Zn11NiZr (C2/m, no. 12) was studied in r2SCAN, where its unscreened plasma energy of free electrons equals 4.76 eV, its least unscreened plasma energy over polarisations equals 4.18 eV, its lowest plasmon equals 13.35 eV, its sunlight absorbed by an opaque piece equals 38 %, its daylight through a 10 nm film equals 22 % and its width of hyperbolic range equals 0.00 eV.